2H-CdSe (P6₃mc) doped with Ga at 6.25% of the Cd sites (1.1×10²¹ Ga per cm³), ordered neutral dopants, r2SCAN+rVV10 lattice parameters of the pristine host, spin-orbit coupling neglected / LAK on r2SCAN geometries (remark: not checked against measurements; the mass is rough, as the band is strongly mixed) / band velocity relative to the undoped band's (corrected for the array's band folding, at the Fermi surface): 0.98